Calculated properties

1T-platinum disulphide, +3% biaxial strain in the (10-10) plane; HSE06+D3; computed smallest direct gap 1.609 eV; hole mass (harmonic mean over directions) 0.555 m_e; energy relative to the unstrained cell 11.52 meV/atom; mean in-plane stress, positive in tension 3.318 GPa
Ag2AlInO4 (space group P2/m); TASK; computed smallest direct gap 1.958 eV
Hf₄Se₅S₃ (space group Pm, #6), Pm order with 54% unlike pairs; HSE06+D3; computed smallest direct gap 1.217 eV
Tl₄C₂SeS₅ (space group C2, #5); r²SCANh; computed smallest direct gap 2.560 eV
CsTlCu₂Cl₄ (space group I222, #23); DD-RSH-CAM; computed smallest direct gap 6.083 eV
Na4Y2ScInS8 (space group C2/m), on the lattice of Na4Y2ScInSe8; HSE06; computed smallest direct gap 2.021 eV
W2Se3Te (space group R3m); HISS; computed smallest direct gap 1.357 eV
C₃H₃IN₂O₃ (space group P2₁/m, #11); RS-DDH; computed smallest direct gap 5.462 eV
In2B4N3As3 (space group Amm2); LDA (remark: doubtful: the gap is so narrow that the bands may be crossed or inverted); computed smallest direct gap 0.141 eV
CHCl3 (space group P63), at 3 GPa; HSE06+D3; computed smallest direct gap 6.681 eV; hole mass (harmonic mean over directions) 2.905 m_e
zinc telluride (space group P6₄22, #181); M05; computed smallest direct gap 1.929 eV; vs experiment: ZnTe (cubic, F-43m): band gap 2.26 eV (300 K)
C4H12Cl2PtS2 (space group P21/c); LDA; computed smallest direct gap 2.438 eV
Sn₃Ge₄SeTe₆ (space group C2/m, #12); HSE06; computed smallest direct gap 0.503 eV
Cs₆OSe₂ (space group P3̄m1, #164), at 1 GPa; RS-DDH; computed smallest direct gap 3.588 eV
Ba₂LuScAu₂Te₆ (space group C2/m, #12); HISS+SOC; computed smallest direct gap 1.219 eV; hole mass (harmonic mean over directions) 0.244 m_e
RuAsS (space group P2₁, #4); PBEsol; computed smallest direct gap 1.300 eV